DFT results

Crystal & Space group & Functional & Remark & Result \\
\hline
CrV3Se6 & P-1 & r²SCAN & - & elastic stiffness C45 2.8 GPa; elastic stiffness C46 -5.2 GPa; elastic stiffness C56 0.3 GPa \\
CsAs$_{3}$O$_{8}$ & C2/c & r²SCAN & - & elastic stiffness C44 29.1 GPa; elastic stiffness C55 41.6 GPa; elastic stiffness C66 47.4 GPa; elastic stiffness C15 -16.7 GPa; elastic stiffness C25 -5.5 GPa; elastic stiffness C35 -5.0 GPa \\
LiMnO(AsO$_{4}$) & P-1 & r2SCAN+U & - & elastic stiffness C45 8.9 GPa; elastic stiffness C46 -3.7 GPa; elastic stiffness C56 9.6 GPa \\
ZrPdAuGa & F-43m & r²SCAN & elastically unstable & elastic stiffness C11 150 GPa; elastic stiffness C12 154 GPa; elastic stiffness C44 26.5 GPa \\
Sr$_{5}$Mg & C2/m & r²SCAN & - & elastic stiffness C11 23.7 GPa; elastic stiffness C12 8.7 GPa; elastic stiffness C13 6.9 GPa; elastic stiffness C22 25.5 GPa; elastic stiffness C23 8.7 GPa; elastic stiffness C33 23.2 GPa \\
Ca4EuO(BO3)3 & Cm & r²SCAN & - & elastic stiffness C46 4.0 GPa \\
FeNiRh$_{2}$ & P4/mmm & r²SCAN & - & elastic stiffness C11 293 GPa; elastic stiffness C12 142 GPa; elastic stiffness C13 194 GPa; elastic stiffness C33 274 GPa; elastic stiffness C44 149 GPa; elastic stiffness C66 111 GPa \\
C$_{7}$H$_{4}$N$_{2}$F$_{2}$ & P-1 & r2SCAN+rVV10 & - & elastic stiffness C45 -2.3 GPa; elastic stiffness C46 0.4 GPa; elastic stiffness C56 -3.5 GPa \\
Mn$_{2}$Zr$_{3}$S$_{8}$ & C2/m & r²SCAN & - & elastic stiffness C11 85.1 GPa; elastic stiffness C12 29.3 GPa; elastic stiffness C13 40.4 GPa; elastic stiffness C22 129 GPa; elastic stiffness C23 45.5 GPa; elastic stiffness C33 125 GPa \\
Ba$_{2}$Bi$_{3}$ & Immm & r2SCAN+rVV10 & - & elastic stiffness C11 55.1 GPa; elastic stiffness C12 35.4 GPa; elastic stiffness C13 22.9 GPa; elastic stiffness C22 65.7 GPa; elastic stiffness C23 12.2 GPa; elastic stiffness C33 71.1 GPa \\
Ag2CuZnF6 & P21/c & r²SCAN & - & elastic stiffness C11 109 GPa; elastic stiffness C12 64.1 GPa; elastic stiffness C13 71.7 GPa; elastic stiffness C22 104 GPa; elastic stiffness C23 65.3 GPa; elastic stiffness C33 105 GPa \\
MgMn$_{4}$Ta$_{4}$Nb$_{4}$O$_{24}$ & P1 & r2SCAN+U & - & elastic stiffness C44 44.2 GPa; elastic stiffness C55 69.0 GPa; elastic stiffness C66 75.6 GPa; elastic stiffness C14 1.2 GPa; elastic stiffness C15 0.9 GPa; elastic stiffness C16 -5.4 GPa \\
Ba$_{7}$Fe$_{7}$F$_{34}$ & C2/m & r2SCAN+U & - & elastic stiffness C11 98.8 GPa; elastic stiffness C12 46.1 GPa; elastic stiffness C13 38.1 GPa; elastic stiffness C22 87.0 GPa; elastic stiffness C23 37.2 GPa; elastic stiffness C33 88.2 GPa \\
Sr$_{2}$RuRh$_{3}$Si$_{4}$ & P-4m2 & r²SCAN & - & elastic stiffness C11 226 GPa; elastic stiffness C12 95.9 GPa; elastic stiffness C13 47.7 GPa; elastic stiffness C33 86.9 GPa; elastic stiffness C44 75.2 GPa; elastic stiffness C66 114 GPa \\
Sr2Pd9Al16 & Immm & r²SCAN & - & elastic stiffness C11 201 GPa; elastic stiffness C12 80.6 GPa; elastic stiffness C13 78.5 GPa; elastic stiffness C22 140 GPa; elastic stiffness C23 77.8 GPa; elastic stiffness C33 187 GPa \\
triclinic C4H6CdClN3O3S & P-1 & r2SCAN+rVV10 & - & elastic stiffness C44 16.0 GPa; elastic stiffness C55 25.7 GPa; elastic stiffness C66 13.4 GPa; elastic stiffness C14 -2.3 GPa; elastic stiffness C15 13.6 GPa; elastic stiffness C16 -0.9 GPa \\